Q: What does r²SCAN give for Hf2FeCu3Al2 (P3m1, No. 156)?
A: The Hf 5d contribution to N(EF) in states per eV per Hf atom is 0.77, the Fe 3d contribution to N(EF) in states per eV per Fe atom is 0.56, the Cu 3d contribution to N(EF) in states per eV per Cu atom is 0.12 and the Al 3p contribution to N(EF) in states per eV per Al atom is 0.33.

Q: What does r²SCAN give for InNb6Te8 (P-6)?
A: The In 5s contribution to N(EF) in states per eV per In atom is 0.040, the In 5p contribution to N(EF) in states per eV per In atom is 0.51, the Nb 4d contribution to N(EF) in states per eV per Nb atom is 0.56, the Te 5s contribution to N(EF) in states per eV per Te atom is 0.008 and the Te 5p contribution to N(EF) in states per eV per Te atom is 0.12.

Q: What does r²SCAN give for Sc4C2Bi (R-3m, No. 166)?
A: The Sc 3d contribution to N(EF) in states per eV per Sc atom is 0.41, the C 2p contribution to N(EF) in states per eV per C atom is 0.020, the Bi 6s contribution to N(EF) in states per eV per Bi atom is 0.013 and the Bi 6p contribution to N(EF) in states per eV per Bi atom is 0.26.

Task: estimate the r²SCAN result for BaCuP2 (Cmcm, No. 63).
Answer: Ba 5d contribution to N(EF) in states per eV per Ba atom 0.10, Cu 3d contribution to N(EF) in states per eV per Cu atom 0.15 and P 3p contribution to N(EF) in states per eV per P atom 0.35

Q: What does r²SCAN give for MgAu5Ga (P4/mmm, No. 123)?
A: The Au 5d contribution to N(EF) in states per eV per Au atom is 0.096, the Ga 4s contribution to N(EF) in states per eV per Ga atom is 0.088 and the Ga 4p contribution to N(EF) in states per eV per Ga atom is 0.54.

Task: estimate the r²SCAN result for Cr5MnCo6 (Cmmm).
Answer: Cr 3d contribution to N(EF) in states per eV per Cr atom 0.87, Mn 3d contribution to N(EF) in states per eV per Mn atom 0.36 and Co 3d contribution to N(EF) in states per eV per Co atom 0.25

Q: What does r²SCAN give for Hf2CrNi9 (P4/mmm, No. 123)?
A: The Hf 5d contribution to N(EF) in states per eV per Hf atom is 0.18, the Cr 3d contribution to N(EF) in states per eV per Cr atom is 2.70 and the Ni 3d contribution to N(EF) in states per eV per Ni atom is 0.43.

Q: What does r2SCAN+U give for Sr2FeRhO6 (R-3, No. 148)?
A: The Sr 4d contribution to N(EF) in states per eV per Sr atom is 0.041, the Fe 3d contribution to N(EF) in states per eV per Fe atom is 0.097, the Rh 4d contribution to N(EF) in states per eV per Rh atom is 1.33 and the O 2p contribution to N(EF) in states per eV per O atom is 0.21.